DFT (r2SCAN) gives an O atom (bonded to 1 In and 2 Ga; 2.43 Å from the defect) at interstitial H (charge -1; as H on metal; nearest metals Zn at 1.8 Å, Ga at 1.8 Å, In at 2.1 Å, In at 2.7 Å and Zn at 3.1 Å) in InGaZnO4 (amorphous) (remark: such values missed their lab check; a learned potential made the glass; usually not the lowest form at this charge) a ¹⁷O quadrupolar coupling constant C_Q of 4.91 MHz and an asymmetry η_Q of the quadrupole coupling tensor of 0.14.